{"compound": "thermal ALD cycle WCl5 / purge / CH3OH / purge for W on W(110)", "system": "doses: 10 Pa for 2 s then 100 Pa for 10 s, with 5 s purges", "method": "a mean-field microkinetic model on RPBE//rev-vdW-DF2 (worse than guessing on published processes)", "remark": "this model missed its lab check; saturation is unsure, as dense layers rebuild the surface; no growth of W; that may be false, as this functional puts deposition too far uphill", "net GPC (W, 100 °C) [atoms/nm²]": 0.00, "net GPC (W, 200 °C) [atoms/nm²]": 0.00, "net GPC (W, 300 °C) [atoms/nm²]": 0.00}